We ran r2SCAN on substitutional Hf on the Mg site (HfMg) in MgZn$_{3}$Se$_{4}$ (P$\bar{4}$3m, no. 215) (ordered alloy) (remark: the spin is unsure) and found that its number of unpaired electrons in the +2 charge state is 0.0 and its number of unpaired electrons in the +1 charge state is 1.

When interstitial Ta in MgZnSe2 (P-4m2) (an ordered alloy) is calculated with r2SCAN+rVV10 (remark: the spin is unsure; a lower state may be missing), the number of unpaired electrons in the +4 charge state is 1, the number of unpaired electrons in the +3 charge state is 2, the number of unpaired electrons in the +2 charge state is 3, the number of unpaired electrons in the +1 charge state is 2, the number of unpaired electrons in the 0 charge state is 1 and the m$_{loc}$(Ta), q = +4, PAW-sphere projection is 0.62 μ_B.

We ran r2SCAN on substitutional Ce on the Al site (CeAl) in InAl$_{3}$P$_{4}$ (P$\bar{4}$3m, no. 215) (ordered alloy) and found that its number of unpaired electrons in the +1 charge state is 0.0, its number of unpaired electrons in the 0 charge state is 1 and its m$_{loc}$(Ce), q = 0, PAW-sphere projection is 0.95 μ_B.

We ran r2SCAN on Bi incorporated on the Al sublattice in AlGa7As8 (F-43m, cubic) (an ordered alloy) and found that its number of unpaired electrons in the +2 charge state is 0.0, its number of unpaired electrons in the +1 charge state is 1, its number of unpaired electrons in the 0 charge state is 0.0 and its m$_{loc}$(Bi), q = +1, PAW-sphere projection is 0.00 μ_B.

We ran r2SCAN on W on La's site in rhombohedral LaAlO3 (R-3c) (remark: the spin is unsure) and found that its number of unpaired electrons in the +3 charge state is 0.0, its number of unpaired electrons in the +1 charge state is 2, its number of unpaired electrons in the 0 charge state is 1, its m$_{loc}$(W), q = +1, PAW-sphere projection is 1.69 μ_B and its m$_{loc}$(W), q = 0, PAW-sphere projection is 0.89 μ_B.

We ran r2SCAN on Ni at an interstitial site (Ni$_\text{i}$) in rhombohedral BaTiO$_{3}$ (R3m, no. 160) (remark: a lower state may be missing) and found that its number of unpaired electrons in the +4 charge state is 2, its number of unpaired electrons in the +3 charge state is 1, its number of unpaired electrons in the +2 charge state is 0.0, its number of unpaired electrons in the +1 charge state is 1, its number of unpaired electrons in the 0 charge state is 0.0 and its m$_{loc}$(Ni), q = +4, PAW-sphere projection is 0.67 μ_B.

We ran r2SCAN on substitutional Pd on the Sc site (PdSc) in ScAl$_{7}$N$_{8}$ (Cm, no. 8) (ordered alloy) (remark: the spin is unsure) and found that its number of unpaired electrons in the -3 charge state is 0.0, its m$_{loc}$(Pd), q = +2, PAW-sphere projection is 0.37 μ_B, its m$_{loc}$(Pd), q = +1, PAW-sphere projection is 0.80 μ_B, its m$_{loc}$(Pd), q = 0, PAW-sphere projection is 1.33 μ_B, its m$_{loc}$(Pd), q = -1, PAW-sphere projection is 1.05 μ_B and its m$_{loc}$(Pd), q = -2, PAW-sphere projection is 0.57 μ_B.

We ran r2SCAN on Pt at an interstitial site (Pt$_\text{i}$) in zinc-blende BP (remark: the spin is unsure; a lower state may be missing) and found that its number of unpaired electrons in the +2 charge state is 0.0, its number of unpaired electrons in the +1 charge state is 1, its number of unpaired electrons in the 0 charge state is 0.0 and its m$_{loc}$(Pt), q = +1, PAW-sphere projection is 0.10 μ_B.

When P at an interstitial site (P$_\text{i}$) in Al$_{8}$SbAs$_{7}$ (F$\bar{4}$3m, no. 216) (ordered alloy) is calculated with r2SCAN (remark: a lower state may be missing; the guest may have taken a host atom's site), the number of unpaired electrons in the +3 charge state is 0.0.

When Sc on Cd's site in Mg3CdTe4 (P-43m) (an ordered alloy) is calculated with r2SCAN+rVV10, the number of unpaired electrons in the +1 charge state is 0.0 and the number of unpaired electrons in the 0 charge state is 1.

We ran r2SCAN on substitutional Sr on the B site (SrB) in c-BN (remark: the spin is unsure) and found that its number of unpaired electrons in the 0 charge state is 1 and its number of unpaired electrons in the -1 charge state is 0.0.

We ran r2SCAN+rVV10 on C at an interstitial site (C$_\text{i}$) in rhombohedral MoS$_{2}$ (remark: the spin is unsure; a lower state may be missing) and found that its number of unpaired electrons in the -1 charge state is 1, its number of unpaired electrons in the -2 charge state is 0.0 and its m$_{loc}$(C), q = -1, PAW-sphere projection is 0.00 μ_B.

When substitutional Rh on the Be site (RhBe) in wurtzite BeO is calculated with r2SCAN (remark: the spin is unsure), the number of unpaired electrons in the +3 charge state is 0.0, the number of unpaired electrons in the +2 charge state is 1, the number of unpaired electrons in the +1 charge state is 2, the number of unpaired electrons in the 0 charge state is 3, the number of unpaired electrons in the -1 charge state is 2 and the number of unpaired electrons in the -2 charge state is 1.

We ran r2SCAN+rVV10 on substitutional Bi on the Te site (BiTe) in zinc-blende CdTe (F$\bar{4}$3m, no. 216) (remark: the spin is unsure) and found that its number of unpaired electrons in the 0 charge state is 1 and its number of unpaired electrons in the -1 charge state is 0.0.

When substitutional Ba on the Hf site (BaHf) in HfZrO$_{4}$ (Cmmm, no. 65) is calculated with r2SCAN, the number of unpaired electrons in the +2 charge state is 0.0, the number of unpaired electrons in the +1 charge state is 1, the number of unpaired electrons in the 0 charge state is 0.0, the number of unpaired electrons in the -1 charge state is 1 and the number of unpaired electrons in the -2 charge state is 0.0.

When substitutional W on the Ge site (WGe) in Ge$_{4}$SeS$_{3}$ (P$\bar{1}$, no. 2) (atomically ordered alloy, substitution at the 2i Wyckoff site, 3 neighbouring S atoms, average site–S distance 2.44 Å) is calculated with r2SCAN+rVV10 (remark: the spin is unsure), the number of unpaired electrons in the +1 charge state is 3, the number of unpaired electrons in the 0 charge state is 2, the number of unpaired electrons in the -1 charge state is 1, the number of unpaired electrons in the -2 charge state is 0.0, the m$_{loc}$(W), q = +1, PAW-sphere projection is 2.18 μ_B and the m$_{loc}$(W), q = 0, PAW-sphere projection is 1.54 μ_B.

When Pt at an interstitial site (Pt$_\text{i}$) in WO$_{3}$ (P2$_{1}$/c, no. 14) is calculated with r2SCAN (remark: the spin is unsure; a lower state may be missing), the number of unpaired electrons in the +6 charge state is 2, the number of unpaired electrons in the +5 charge state is 1, the number of unpaired electrons in the +4 charge state is 0.0, the number of unpaired electrons in the +2 charge state is 0.0, the m$_{loc}$(Pt), q = +6, PAW-sphere projection is 0.45 μ_B and the m$_{loc}$(Pt), q = +5, PAW-sphere projection is 0.21 μ_B.

When Ni at an interstitial site (Ni$_\text{i}$) in MgAl$_{2}$O$_{4}$ spinel is calculated with r2SCAN (remark: a lower state may be missing), the number of unpaired electrons in the +4 charge state is 0.0, the number of unpaired electrons in the +3 charge state is 1, the number of unpaired electrons in the +2 charge state is 2, the number of unpaired electrons in the +1 charge state is 1, the number of unpaired electrons in the 0 charge state is 0.0 and the number of unpaired electrons in the -2 charge state is 0.0.

We ran r2SCAN on Cr at an interstitial site (Cr$_\text{i}$) in GaAl$_{3}$P$_{4}$ (P$\bar{4}$3m, no. 215) (ordered alloy) (remark: a lower state may be missing) and found that its number of unpaired electrons in the +2 charge state is 4, its number of unpaired electrons in the +1 charge state is 5, its number of unpaired electrons in the 0 charge state is 4, its m$_{loc}$(Cr), q = +2, PAW-sphere projection is 3.09 μ_B, its m$_{loc}$(Cr), q = +1, PAW-sphere projection is 3.41 μ_B and its m$_{loc}$(Cr), q = 0, PAW-sphere projection is 3.22 μ_B.

When substitutional Pt on the La site (PtLa) in hexagonal La$_{2}$O$_{3}$ is calculated with r2SCAN (remark: the spin is unsure), the number of unpaired electrons in the +6 charge state is 3, the number of unpaired electrons in the +5 charge state is 2, the number of unpaired electrons in the +4 charge state is 1, the number of unpaired electrons in the +2 charge state is 1, the number of unpaired electrons in the +1 charge state is 0.0 and the number of unpaired electrons in the -1 charge state is 0.0.

We ran r2SCAN on substitutional Re on the Cu site (ReCu) in cuprite (Cu$_{2}$O) (remark: the spin is unsure) and found that its number of unpaired electrons in the +1 charge state is 5, its number of unpaired electrons in the 0 charge state is 4, its number of unpaired electrons in the -1 charge state is 3, its m$_{loc}$(Re), q = +1, PAW-sphere projection is 3.24 μ_B, its m$_{loc}$(Re), q = 0, PAW-sphere projection is 2.62 μ_B and its m$_{loc}$(Re), q = -1, PAW-sphere projection is 2.32 μ_B.

We ran r2SCAN on Pt at an interstitial site (Pt$_\text{i}$) in InAl$_{7}$N$_{8}$ (Cm, no. 8) (ordered alloy) (remark: the spin is unsure; a lower state may be missing) and found that its number of unpaired electrons in the +4 charge state is 0.0, its number of unpaired electrons in the +2 charge state is 0.0, its number of unpaired electrons in the +1 charge state is 1, its number of unpaired electrons in the 0 charge state is 0.0 and its m$_{loc}$(Pt), q = +1, PAW-sphere projection is 0.27 μ_B.

When Ge on Zn's site in Zn4SeS3 (P-43m) (an ordered alloy) is calculated with r2SCAN, the number of unpaired electrons in the +2 charge state is 0.0, the number of unpaired electrons in the +1 charge state is 1, the number of unpaired electrons in the 0 charge state is 0.0 and the m$_{loc}$(Ge), q = +1, PAW-sphere projection is 0.18 μ_B.

We ran r2SCAN on substitutional Rh on the Zr site (RhZr) in baddeleyite (ZrO$_{2}$) (remark: the spin is unsure) and found that its number of unpaired electrons in the -5 charge state is 0.0.